{"compound": "Ag4Zn2InGa", "space_group": "Cmmm", "system": "+1.5% uniaxial strain parallel to [001]", "method": "PBEsol+D3(BJ)", "volume [A^3/atom]": 15.9}
{"compound": "NiCo", "space_group": "Pm-3m", "method": "DFT-PBEsol", "volume [A^3/atom]": 10.6}
{"compound": "Cu2SnTe3", "space_group": "Imm2", "system": "at 4.5 GPa", "method": "DFT-HSE06", "volume [A^3/atom]": 26.8}
{"compound": "La4Mg3Ga", "space_group": "R-3m", "system": "+3% uniaxial strain parallel to [1-100]", "method": "MACE-MPA-0 (machine-learned potential)", "volume [A^3/atom]": 30.2}